First-principles data

r²SCAN predicts that a neutral Sc-on-Pd antisite (next to 8 Pd and 4 Sc) in LaScPd6 [P4/mmm] (32-atom cell, from the pure elements) (remark: doubtful) has a defect formation energy of -0.8 eV.

HSE predicts that a neutral O vacancy (next to 4 Sc) in SrSc2O4 [Cmcm] (42-atom cell, from the pure elements) (remark: doubtful: it includes the strain energy of another functional's geometry) has a defect formation energy of 6.7 eV.

vdW-DF3-opt1 gives a neutral missing tellurium atom ($\mathrm{v_{Te}}$) (site 3 of 4) in Pb$_{7}$Se$_{3}$Te$_{4}$ [P1, #1] (42-atom supercell, elemental reference states) (remark: doubtful: it includes the strain energy of another functional's geometry) a defect formation energy of 2.3 eV.

PET-OMAD-S (machine-learned potential) predicts that a neutral missing carbon atom ($\mathrm{v_{C}}$) (next to 3 Hf, 2 Nb and 1 Ta) in Hf$_{3}$Ta$_{2}$NbC$_{6}$ [P$\bar{1}$, #2] (24-atom supercell, elemental reference states) has a defect formation energy of 1.3 eV.